Formula & Space group & System & Theory & Remark & Result & experiment \\
\hline
C1 Si1 & P3m1 & - & DFT-LDA & - & calculated maximum gap around the Fermi energy 1.696 eV; calculated ε(lowest unoccupied) − ε(highest occupied) 1.696 eV & C1 Si1 (α, P63mc): band gap 3.02 eV (indirect) \\
ordered Zr0.5Hf0.5O2 & I-4m2 & Bi at the Hf position (Bi_Hf), 1 in 5 & DFT (PBEsol) & - & total spin magnetic moment of the cell 1 Bohr magnetons; max. atomic spin moment ms 0.174 Bohr magnetons & - \\
B2 AuMg (110) surface & Pm-3m & 9.2 Å film & optB86b-vdW & - & work function 4.23 eV & - \\
PdWO4 & Cmmm & - & DFT-LDA & doubtful: it includes the strain energy of another functional's geometry & ΔHf -1.70 eV atom⁻¹ & - \\
Ba2SnPbZr4O12 & Amm2 & - & DFT (PBEsol) & doubtful: the cell and its end members may not have kept one structure & ΔE_mix vs. Pmm2 BaPbZr2O6 and Pmm2 BaSnZr2O6 -4.119 meV atom⁻¹ & - \\
Mg1 O2 S3 Zn4 & Imm2 & - & r2SCAN+D3(BJ)-ATM & - & mean atomic volume 16.1 A^3/atom & - \\
Cd3 Hg3 S3 Se1 Te2 & P31m & - & DFT (PBEsol) & - & bulk modulus B 50 GPa & - \\
intermetallic NiIn2 (100) surface & I4/mcm & 9.5 Å film & DFT (PBEsol) & doubtful & N(E) within ~0.2 eV of EF 0.460 states/eV per atom & - \\